Calculated properties

Formula; Case; Theory; Remark; Result
the reaction CH3C(O)CHCHCHCH* → CH3C(O)CHCHCHC* + H* on Ru(0001); -; rev-vdW-DF2; this method missed its lab check; activation barrier from the adsorbed reactant 0.25 eV
elementary step Si(CH3)(OH)* + * → SiCH3* + OH* on Mo(110); -; rev-vdW-DF2; this method missed its lab check; activation barrier from the adsorbed reactant 0.20 eV
*CH2CHOH → *CH2COH + *H over Ir(111); -; rev-vdW-DF2; this method missed its lab check; "activation barrier from the adsorbed reactant 0.39 eV; energy of the transition state relative to the gas-phase reactant -1.13 eV"
Si2H6(ads) → SiH3SiH2(ads) + H(ads) on Rh(111) at a Cl precoverage of 6.0 nm⁻²; surface cell area 1.01 nm²; rev-vdW-DF2; "this method missed its lab check on clean surfaces' barriers; it may split as it lands; the saddle has no imaginary mode on a rigid slab; the saddle is mainly another motion than the bond's breaking"; activation barrier from the adsorbed reactant 0.04 eV